Calculated properties

Within r²SCAN+rVV10, tricarbonyl(2,3-dimethylbutadiene)ruthenium adsorbed on (2×1)-reconstructed Si(100) with each dimer capped by one OH and one H (OH groups all on the same side of the row) (1.18 nm² cell) is found to have a nearest-neighbor distance from the molecule's O to surface H of 2.00 Å.
Within r²SCAN+rVV10, dicarbonyl(cyclopentadienyl)cobalt adsorbed on a-HfO2 (6.7 OH/nm²) (1.19 nm² cell) (remark: one patch of a glass that a learned potential made) is found to have a nearest-neighbor distance from the molecule's O to surface H of 1.98 Å and a sum of the Bader net atomic charges over the adsorbed molecule of -0.01 e.